Calculated properties

the zirconium niobium gold nitride Zr₂NbAuN [P4/mmm, tetragonal] was studied in MACE-MPA-0 (machine-learned potential), where its ΔH_f equals -0.9 eV per atom. the lithium gold hydride LiAuH₂ [R-3m, rhombohedral] (ε_[11-20] = -2%, uniaxial) was studied in vdW-DF2 (remark: without LO-TO splitting), where its highest phonon wavenumber at q = 0 (without LO–TO splitting) equals 1905 cm^-1. Within r2SCAN, SnSi₂Ge₂ [Cm, monoclinic] (at p = 0.5 GPa) (remark: without LO-TO splitting) is found to have a highest phonon wavenumber at q = 0 (without LO–TO splitting) of 404 cm^-1. Within PBEsol, MoSi2-type Pd₂Hf is found to have a density of states N(E) averaged over approximately E_F ± 0.2 eV of 0.620 states/eV per atom and an average electron speed at the Fermi level of 4.123 10⁵ m/s. SnGe4SSe4 [R3m] (-3% uniaxial strain along [0001]) was studied in PBEsol (remark: doubtful: it relaxed to a cell whose proportions differ from the given one's by over 8%; without LO-TO splitting), where its highest phonon wavenumber at q = 0 (without LO–TO splitting) equals 229 cm^-1. PbCdSn2Te2Se2 [Pmmm] was studied in HSE06 (remark: doubtful: the cell and its end members may not have kept one structure), where its energy of mixing ΔE_mix (reference states: PbCdSn₂Se₄ and PbCdSn₂Te₄, both in space group Pmmm) equals 41.03 meV per atom. Within GW (G0W0 from r2SCAN), the potassium niobium oxide KNbO₃ [Amm2, orthorhombic] (strained +2.25% in shear between [001] and [100]) is found to have a calculated band-gap energy of 3.6 eV. Within r2SCAN, intermetallic RhPdZnAl [P4mm, tetragonal] (ε_[110] = +3%, uniaxial) is found to have a unit-cell parameter a of 3.063 Å, a cell parameter along the c axis of 5.876 Å, a ρ of 9.090 g/cm^3, a ⟨d_NN⟩ of 2.568 Å, a minimum first-shell distance around Pd of 2.614 Å and a maximum first-shell Pd–neighbour separation r_max of 3.063 Å. LuScS2F2 [Imma] was studied in HSE06, where its highest Gamma-point phonon wavenumber of the calculated cell equals 415.9 cm^-1 and its energy of mixing ΔE_mix (reference states: ScSF and LuSF, both in space group P4/nmm) equals 15.75 meV per atom. Within r2SCAN+D3(BJ), the hafnium titanium selenide HfTiSe₄ [P2/m, monoclinic] is found to have a lowest q = 0 optical phonon frequency ν_opt (minus sign if imaginary) of -47.98 cm^-1. Within PBEsol, the potassium thallium tantalum selenide KTl₂TaSe₄ [I-42m, tetragonal] is found to have a ΔH_f of -0.7 eV per atom. Within r2SCAN, intermetallic YIrGa₅ [P4/mmm, tetragonal] is found to have a phonon contribution to the basal-plane electrical resistivity at 300 K of 17.34 micro-ohm cm, a phonon contribution to the c-axis resistivity at 300 K of 25.23 micro-ohm cm, a dimensionless electron–phonon coupling λ_el-ph of 0.411 and an electron mean free path (EMFP) at 300 K of 9.114 nm. Within PET-OMAD-S (machine-learned potential), the rubidium yttrium sulfide RbYS₂ [R-3m, rhombohedral] (at p = 1 GPa) is found to have an average lattice thermal conductivity at 300 K of 4.779 W m-1 K-1, a lattice contribution to the thermal conductivity normal to the c axis at 300 K of 5.363 W m-1 K-1, a lattice thermal conductivity in the c direction at 300 K of 3.612 W m-1 K-1 and an average κ_L at 300 K (isotopically pure) of 4.828 W m-1 K-1. D022 Pt₃V (+1.5% strain along the [110] axis, no transverse cell relaxation) was studied in HSE06 (remark: without LO-TO splitting), where its highest phonon wavenumber at q = 0 (without LO–TO splitting) equals 209 cm^-1. the cesium rubidium gold chloride CsRbAuCl [F-43m, cubic] was studied in PBEsol, where its ε(0) equals 10. SrLaAgCu [F-43m] was studied in MGGAC, where its density of states N(E) averaged over approximately E_F ± 0.2 eV equals 0.768 states/eV per atom and its average electron speed at the Fermi level equals 4.164 10⁵ m/s. Within HSE06, Ga₂NSb [Pmc2₁, orthorhombic] (at p = 2 GPa) is found to have an atomic volume of 18 Å³ per atom. the aluminum gallium titanium oxide AlGa₃TiO₈ [Cm, monoclinic] (at p = 5 GPa) was studied in PBEsol, where its lowest q = 0 optical phonon frequency ν_opt (minus sign if imaginary) equals 72.56 cm^-1, its orientationally averaged electronic relative permittivity ε_r,∞ equals 4.277 and its directionally averaged long-wavelength refractive index equals 2.068. the indium gallium phosphide InGa₄P₅ [I-4, tetragonal] was studied in r2SCAN+rVV10 (remark: doubtful), where its effective mass of electrons equals 0.33 mₑ. Within EAM (force field), intermetallic TaPt [Pmma, orthorhombic] (remark: doubtful: it relaxed to a cell whose proportions differ from the given one's by over 8%; without LO-TO splitting) is found to have a highest phonon wavenumber at q = 0 (without LO–TO splitting) of 160 cm^-1. RbK₃SeTe [R3m, rhombohedral] was studied in PBEsol, where its effective mass of electrons equals 0.30 mₑ. Within WC, Y2GaSb4 [P-4m2] is found to have a calculated band-gap energy of 0.0 eV. the sodium beryllium sulfide Na₂BeS₂ [Ibam, orthorhombic] was studied in mBEEF, where its atomic volume equals 18 Å³ per atom. Be₂SbN₃ [Cmc2₁, orthorhombic] was studied in PBEsol, where its atomic volume equals 10 Å³ per atom. intermetallic AgZn₂Al [I-4m2, tetragonal] was studied in PET-OMat-S (machine-learned potential), where its ΔH_f equals 0.0 eV per atom. Within HSEsol+SOC, La₃P₂Se [C2/m, monoclinic] is found to have a density of states N(E) averaged over approximately E_F ± 0.4 eV of 0.264 states/eV per atom. intermetallic TaAu [P4/mmm, tetragonal] was studied in SevenNet-l3i5 (machine-learned potential), where its atomic volume equals 18 Å³ per atom. the lanthanum silver oxide LaAgO [P4/nmm, tetragonal] was studied in HSE06 (remark: without LO-TO splitting), where its highest phonon wavenumber at q = 0 (without LO–TO splitting) equals 443 cm^-1. Within HISS, the vanadium molybdenum telluride V₂MoTe₆ [C2/m, monoclinic] (ε_[010] = -0.75%, uniaxial) is found to have a calculated band-gap energy of 0.0 eV. Within PBEsol, intermetallic BaCdCu₂Zn [I-4m2, tetragonal] (constrained to the BaCdAu₂Zn lattice) (remark: doubtful: it relaxed to a cell whose proportions differ from the given one's by over 8%) is found to have a lowest q = 0 optical phonon frequency ν_opt (minus sign if imaginary) of 71.32 cm^-1. Within PET-OMAD-S+D3(BJ) (machine-learned potential), Al8Sb5As3 [R3] is found to have a longitudinal wave velocity of the polycrystalline aggregate of 4.406 km s⁻¹, a transverse elastic wave velocity in the polycrystal of 2.308 km s⁻¹ and a θ_D from the mean sound velocity of 269.1 K. the scandium lutetium aluminum oxide Sc₂LuAlO₆ [R-3, rhombohedral] was studied in r2SCAN, where its effective mass of electrons equals 1.88 mₑ.